Calculated properties

formula & case & method & d_NN(Mg–As) at q = +2 [angstrom] \\
\hline
aluminum arsenide (AlAs) & Mg interstitial & DD-RSH-CAM & 2.52 \\